* hydrogen interstitial defect in a-In-Zn-O, In/Zn = 1/2, E_F = E_CBM, μ = ½E(H₂): HSE06 (relaxed in HSE06) (remark: a learned potential made the glass; the activation energy is too high, to judge by measurements) spread (σ) between samples of the lowest formation energy plus long-range migration barrier, charge +1 0.12 eV
* an O vacancy in amorphous In-Ga-Zn oxide (In:Ga:Zn = 4:1:1), Fermi level at the conduction band minimum, against ½O2: DFT-HSE06 (remark: a learned potential made the glass; not checked against measurements) spread (σ) between samples of the lowest formation energy plus long-range migration barrier, charge +2 0.28 eV
* interstitial hydrogen in amorphous InGaZnO₄ quenched at 270 K/ps, E_F = E_CBM, μ = ½E(H₂): DD-PBE0 (remark: a learned potential made the glass; the activation energy is too high, to judge by measurements) spread (σ) between samples of the lowest formation energy plus long-range migration barrier, charge +1 0.17 eV